Task: estimate the harmonic transition-state theory on r2SCAN+rVV10//rev-vdW-DF2 result for the loss of one H atom from adsorbed CHNH2 to the Mo(321) surface, leaving CHNH* and H* (remark: the same calculation in rev-vdW-DF2 missed its lab check on barriers).
Answer: log₁₀ of the forward rate constant k_f (s⁻¹) at 200 °C 6.1, log₁₀ of the forward rate constant k_f (s⁻¹) at 300 °C 7.3, log₁₀ of the forward rate constant k_f (s⁻¹) at 400 °C 8.1 and log₁₀(k_−1/s⁻¹), reverse step, per site with θ = 1 for each reacting adsorbate, T = 300 °C -4.9

Task: estimate the DFT-r2SCAN result for an O atom (bonded to 1 Ga and 3 Zn; to 1 In and 3 Zn without the defect; 2.50 Å from the defect) at an O vacancy (charge 0; the missing O was bonded to 2 In and 1 Ga; nearest metals Ga at 1.1 Å, In at 2.0 Å, In at 3.0 Å, Zn at 3.2 Å and In at 3.6 Å) in amorphous InGaZnO4 (cooled at 270 K/ps) (remark: such values missed their lab check; a learned potential made the glass; includes a lasting rearrangement of the glass).
Answer: ¹⁷O QCC (C_Q) 1.63 MHz and η_Q 0.19

Task: estimate the r2SCAN + T-matrix and Boltzmann transport result for a vacancy on O's site in monoclinic HfO2 (P21/c) (threefold O site, charge +2, no free-carrier scattering, averaged over directions) (remark: this method missed its lab check on dopants that give free carriers; the defect's scattering is probably a little low; the host's anharmonic force constants fit less well than usual; a lower structure may have been missed; this charge state may not be the stable one).
Answer: defect density required to reduce the lattice thermal conductivity by 10% at 300 K 4.7e+19 cm⁻³ and defect density required to reduce the lattice thermal conductivity by 50% at 300 K 7.4e+20 cm⁻³

Task: estimate the ωB97M-V//ωB97X-D3(BJ) result for dissociative ionization of gaseous InOI into InI + O⁺ + 2 e⁻ by electron impact (remark: not checked against measurements).
Answer: reaction threshold energy from thermochemistry at 0 K 16.01 eV

Q: What does r2SCAN+rVV10 give for a free-standing (110) film of 3 cation layers cut from polar orthorhombic (Pca21) ZrO2 (polar axis c, bare) (remark: not checked against measurements; the film left that phase as it relaxed, and what it became depends on the search)?
A: The average cation Bader charge in cation layer 1 from the surface (averaged over both surfaces) is 2.59 e and the average cation Bader charge in cation layer 2 from the surface (averaged over both surfaces) is 2.64 e.

Task: estimate the ωB97X-D3(BJ) result for the transition state of the gas-phase oxidative addition Ir(EtCp) + NH3 → IrH(EtCp)(NH2) (singlet path).
Answer: d(N–H) of the breaking bond 1.29 angstrom, Mayer bond order (MBO) of the N–H bond being broken 0.47, Ir-N distance (forming bond) 2.02 angstrom, Mayer bond order of the forming Ir-N bond 0.65, Ir-H distance (forming bond) 1.71 angstrom and Mayer bond order of the forming Ir-H bond 0.54

Q: What does HSE06 on r2SCAN geometries give for a Ga atom (neighbours O at 1.81, 1.85 and 1.91 Å; H at 1.60 Å; nearest metal Ga at 2.89 Å; 1.6 Å from the defect) at an O vacancy holding one H (charge +1; as H on metal; the missing O was bonded to 1 In and 2 Ga; nearest metals Ga at 1.8 Å, In at 2.0 Å, Ga at 2.7 Å, Ga at 3.0 Å and In at 3.2 Å) in In-Ga-O in the amorphous phase (In:Ga at. ratio 1:1) (remark: such values missed their lab check; a learned potential made the glass)?
A: The NQCC C_Q for Ga-71 is -17.1 MHz and the η_Q is 0.54.

Q: What does r2SCAN+rVV10 give for ZB AlN containing 12.5% magnesium and 12.5% tin (cation basis) (no applied stress, one SQS realization with cell contents Al36Mg6Sn6N48)?
A: The volume per cation is 22.35 Å³.